According to rev-vdW-DF2, O3 adsorbed on Ru(0001) precovered with 9.8 CO per nm² (1.02 nm² cell) (remark: this method missed its lab check on clean surfaces; an adsorbed state may be short-lived; it may split as it lands) has an adsorption energy ΔE_ads (exothermic negative) of -2.96 eV.

According to optB88-vdW//rev-vdW-DF2, N2O on acac-precovered Rh(111) (1.9 acac/nm²) (1.57 nm² cell, acac: acetylacetonate) (remark: the same calculation in rev-vdW-DF2 missed its lab check on clean surfaces) has an adsorption energy ΔE_ads (exothermic negative) of -0.73 eV.

At the rev-vdW-DF2 level, MoO2Br2 on Al-precovered Mo(110) (14.3 Al/nm²) (surface cell area 1.12 nm²) (remark: this method missed its lab check on clean surfaces; an adsorbed state may be short-lived; it may split as it lands) shows an adsorption energy ΔE_ads (exothermic negative) of -3.74 eV and an adsorption energy relative to that on the clean surface (positive = destabilized) of 1.70 eV.

At the optB88-vdW//rev-vdW-DF2 level, single Cl atom on NiAl(110) (Al/Ni termination) with 7.5 preadsorbed CH3 per nm² (surface cell area 0.94 nm²) (remark: the same calculation in rev-vdW-DF2 missed its lab check on clean surfaces; the layer has a lower arrangement that the search missed) shows an adsorption energy ΔE_ads (exothermic negative) of -3.74 eV and an adsorption energy relative to that on the clean surface (positive = destabilized) of -0.45 eV.

According to optB88-vdW//rev-vdW-DF2, NbF5 adsorbed on I-precovered (5.2 nm⁻²) Si-terminated NbSi2(10-12) (surface cell area 1.53 nm²) (remark: the same calculation in rev-vdW-DF2 missed its lab check on clean surfaces) has an adsorption energy ΔE_ads (exothermic negative) of -0.72 eV.

At the r2SCAN+rVV10 level, Zr(NEtMe)4 adsorbed on bare β-Si3N4(0001) (molecularly adsorbed at 0.67 per nm²) (remark: not checked against measurements; partly dissociated, with a bond stretched by over 18%; the surface is metastable, as it has a lower form) shows an adsorbate binding energy E_b (more negative = stronger binding) of -8.33 eV.

At the optB88-vdW//rev-vdW-DF2 level, CH3OH adsorbed on Ir(100) (remark: the same calculation in rev-vdW-DF2 missed its lab check) shows an adsorption energy ΔE_ads (exothermic negative) of -0.78 eV and a ΔE_f (vs. CH4(g), H2O(g), H2(g)) of 0.37 eV.

At the RPBE-D3//r2SCAN+rVV10 level, CHF3 adsorption on GaN(0001) covered by NH2 on 0.75 and NH3 on 0.25 of the top Ga atoms (molecularly adsorbed at 0.95 per nm²) (remark: not checked against measurements; the slab has an unscreened polarization field) shows an adsorbate binding energy E_b (more negative = stronger binding) of -0.21 eV.

At the RPBE//rev-vdW-DF2 level, atomic Cl adsorbed on Co/Si-terminated CoSi(100) precovered with 1.3 iPr-amd per nm² (1.56 nm² cell, iPr-amd: N,N'-diisopropylacetamidinate) (remark: the same calculation in rev-vdW-DF2 missed its lab check on clean surfaces) shows an adsorption energy ΔE_ads (exothermic negative) of -2.94 eV.

According to RPBE//rev-vdW-DF2, Ni(iPr-amd)2 adsorbed on Ni/Si-terminated NiSi(111) precovered with 0.6 iPr-amd per nm² (1.54 nm² cell, iPr-amd: N,N'-diisopropylacetamidinate) (remark: the same calculation in rev-vdW-DF2 missed its lab check on clean surfaces; the surface itself rearranges) has an adsorption energy ΔE_ads (exothermic negative) of 1.70 eV.